At the MACE-MPA-0 (machine-learned potential) level, NiPtSi$_2$ in Pmn2$_1$ (+1.5% biaxial strain in the (010) plane) shows an energy relative to the unstrained cell of 4.099 meV/atom and a mean in-plane stress, positive in tension of 3.135 GPa. According to rev-vdW-DF2, Mo$_3$WS$_4$Te$_4$ in P3m1 (-0.75% uniaxial strain along [11-20]) has an energy relative to the unstrained cell of 0.702 meV/atom and a uniaxial stress, positive in tension of -1.273 GPa.